Calculated properties

r²SCAN on r²SCAN+rVV10 geometries predicts that a surface Ir atom (bonded to 9 Ir, and to O of the adsorbate; 1.2 Å below the adsorbate-free surface's top heavy atom) beside intact adsorbed SiMe3(OH) on (111) surface of iridium with 25% of its fcc hollows occupied by oxygen in a 2×2 superstructure (0.98 nm⁻² coverage) has a Bader charge of Ir (ground state) of 0.14 e and a Bader charge of Ir (with the core hole, counting its charge) of -0.03 e.